First-principles data

Q: What does r²SCAN give for SnSr₄O₆ [R3̄c]?
A: The shear modulus G is 53 GPa and the Young's modulus E is 134 GPa.

Task: estimate the r²SCAN+rVV10 result for Bi₄Pd₄Ba₃ [Immm].
Answer: equilibrium crystal shape (ECS) elongation 1.12, Wulff shape flatness 1, percentage of total facet area from the dominant form in the equilibrium morphology 29 %, average surface energy of the equilibrium crystal shape 0.763 J m⁻², 5 nm particle formation energy -0.595 eV/atom and sphericity of the equilibrium crystal shape 0.95

Q: What does r²SCAN+rVV10 give for CdCuAgSiS₄(110) surface [I4̄]?
A: The surface formation energy is 0.72 J m⁻².

Task: estimate the HSE result for AuScO2 [R-3m].
Answer: calculated band gap 2.95 eV

Task: estimate the r²SCAN+rVV10 result for vanadium monotelluride [P4/nmm].
Answer: B0 26 GPa

Q: What does r²SCAN+rVV10 give for InHf₃N [Cmcm]?
A: The total magnetic moment per atom is 0.00 μB/atom.

Task: estimate the r²SCAN result for Mn₆ScSi₆ [P6/mmm].
Answer: B0 164 GPa

Task: estimate the r²SCAN result for DyPdGa [Pnma].
Answer: cell volume per atom 19.4 Å3/atom

Q: What does r²SCAN+U give for Mn7F16 [R-3]?
A: The calculated density is 3.64 g/cm^3 and the E_compound − E_competing phases is 30 meV/atom.

Q: What does r²SCAN give for Pb₇Rb₂₄GeF₄₈ [P1]?
A: The formation energy is -2.75 eV/atom.

Q: What does r²SCAN+rVV10 give for TiTa6Re5 [P4/mmm]?
A: The γ (most stable face and termination) is 3.17 J m⁻² and the work function ϕ of the energetically favoured termination of the easiest-to-form crystal face is 4.84 eV.

Task: estimate the r²SCAN result for the (0001) surface of MnPd3Ge2 [P-62m].
Answer: surface formation energy 1.36 J m⁻²